Within PBE0-D3(BJ) on r2SCAN+rVV10 geometries, the reaction Si-CH3 + H2O → Si-OH + CH4 of one molecule with one Si-CH3 bond in hydrogenated amorphous silicon carbide (a-SiC:H, 42 at.% H, Si40C44H60 cell) (at one 1.89 Å bond picked as typical, with the attacked Si bonded to 4 C, and the leaving C to 3 H and 1 Si at angles of 104°, 109° and 122° to the bond) (remark: not checked against measurements; the glass is a bond-switching model) is found to have an energy of the molecule beside the bond before it reacts (relative to the free gas and the empty glass) of -0.37 eV.
The reaction Si-N + CH3OH → Si-OCH3 + H-N of one molecule with one Si-N bond in hydrogenated amorphous silicon nitride (SiN:H) with 20% H (modelled as Si44N62H26) (at one 1.76 Å bond picked as typical, with the attacked Si bonded to 4 N, and the leaving N to 1 H and 2 Si at angles of 103° and 121° to the bond) was studied in rev-vdW-DF2 on r2SCAN+rVV10 geometries (remark: not checked against measurements; the glass is a bond-switching model; other bonds change too), where its energy of the molecule beside the bond before it reacts (relative to the free gas and the empty glass) equals 1.02 eV.
Within r2SCAN on r2SCAN+rVV10 geometries, the reaction Si-O + HCl → Si-Cl + H-O of one molecule with one Si-O bond in PSG with a cation fraction P/(P + Si) of 1/9 (model Si32P4O74) (at one 1.63 Å bond picked for a low transition state, with the attacked Si bonded to 4 O, and the leaving O to 2 Si at an angle of 127° to the bond) (remark: not checked against measurements; the glass is a bond-switching model) is found to have an energy of the molecule beside the bond before it reacts (relative to the free gas and the empty glass) of -0.11 eV.
The reaction Si-O + NH3 → Si-NH2 + H-O of one molecule with one Si-O bond in SiOCN (amorphous, 11 at% H, model formula Si40O40N18C10H14) (at one 1.64 Å bond picked as typical, with the attacked Si bonded to 4 O, and the leaving O to 2 Si at an angle of 114° to the bond) was studied in rev-vdW-DF2 on r2SCAN+rVV10 geometries (remark: not checked against measurements; the glass is a bond-switching model), where its energy of the molecule beside the bond before it reacts (relative to the free gas and the empty glass) equals -0.29 eV.